DFT results

## SnSb2S2Te2 (R3m), neutral Sb-on-Te antisite defect (3-fold site), 28-atom host supercell
optB88-vdW results
computed gap between filled and empty levels: 0.000 eV

## diamond cubic Si (Fd-3m), neutral Cu interstitial, 54-atom host supercell
WC results
computed gap between filled and empty levels: 0.000 eV